GaLi₃O₅Si (Pna2₁, orthorhombic), temp. 600 K
functional: r2SCAN
100 × F_cubic/F_harmonic at classical thermal displacements: 23
% of heat-carrying phonon scattering from 4ph processes: 8
tunnelling contribution as a percentage of thermal conductivity: 14

SSe₃W₂ (P6̄m2, hexagonal), temp. 300 K
functional: r2SCAN+rVV10
100 × F_cubic/F_harmonic at classical thermal displacements: 12
% of heat-carrying phonon scattering from 4ph processes: 3
tunnelling contribution as a percentage of thermal conductivity: 0.00